Formula & Symmetry & Case & Functional & Remark & Result \\
\hline
Sc₃Ni₈In & No. 156 & lutetium incorporated on the scandium sublattice (next to 1 In, 12 Ni and 3 Sc), dopant: Lu, 16.7% & DFT-PBEsol & - & mean density of states in a window of roughly ±0.4 eV centred on EF 0.838 states/eV per atom \\
Hf₃C₂Sn MAX phase & - & bismuth incorporated on the tin sublattice, on 1 of 6 sublattice sites & DFT-r2SCAN & - & mean density of states in a window of roughly ±0.4 eV centred on EF 0.252 states/eV per atom \\
MgAg₂TiSe₄ & No. 82 & neutral titanium-on-magnesium antisite defect, supercell size: 32 atoms, reference: pure elements & DFT-HSE06 & doubtful: it includes the strain energy of another functional's geometry & formation energy E_f 0.7 eV \\
tetragonal Fe2B & I4/mcm & neutral Fe-on-B antisite, 24-atom cell, Fe-rich & DFT-PBEsol & doubtful & formation energy E_f 1.7 eV \\
Ca₂PtAl₃ & No. 194 & - & MS-PBEl & - & mean density of states in a window of roughly ±0.4 eV centred on EF 0.337 states/eV per atom \\
Sc₅GeS₄(001) surface & No. 87 & film thickness 10.4 Å & DFT-PBEsol & - & electron work function 3.2 eV \\
BaSr₃Au₈Al₄Sn₄ & No. 107 & - & SOGGA11 & - & excess enthalpy over a mechanical mixture of P4/nmm BaAu₂AlSn and P4/nmm SrAu₂AlSn -0.333 meV/atom \\
Hf₃S₂Se₂Te₂ & No. 5 & two-dimensional structure, number of layers: 1 & r2SCAN+D3(BJ) & - & electron affinity χ 4.9 eV \\
CoCu₃ & No. 187 & - & DFT-r2SCAN & - & heat of formation 0.1 eV/atom \\
epsilon-Fe₅Al₈ & - & antimony incorporated on the aluminum sublattice (12-fold site), on 1 of 16 sublattice sites & SevenNet-0 (machine-learned potential) & - & ΔE_sub 1.4 eV \\
tritin tetroxide (Sn₃O₄) & No. 14 & cadmium incorporated on the tin sublattice (6-fold site), on 1 of 12 sublattice sites & DFT (LDA) & doubtful: it includes the strain energy of another functional's geometry & ΔE_sub 3.9 eV \\
Ba2SeTe & Pmmn & (001) surface, 9.6 Å film & HSEsol & doubtful: it includes the strain energy of another functional's geometry & surface energy σ 0.5 J/m² \\
MgScPt4Si2 & Amm2 & neutral Pt-on-Si antisite (6-fold site), 24-atom cell & DFT-PBEsol & - & mean density of states in a window of roughly ±0.4 eV centred on EF 0.395 states/eV per atom \\
Au4Cu3 & I4/mmm & (100) surface, 7.3 Å film & r2SCAN+SOC & - & theoretical band gap 0.0 eV \\
Mg₃CdZn₄O₈ & No. 5 & - & r2SCAN+D3(BJ)-ATM & - & average high-frequency dielectric constant 3.593; orientationally averaged refractive index in the long-wavelength limit 1.895 \\
AuAg2 & I41/amd & neutral Ag-on-Au antisite, 24-atom cell, Ag-rich & DFT (LDA) & doubtful: it includes the strain energy of another functional's geometry & formation energy E_f 0.1 eV \\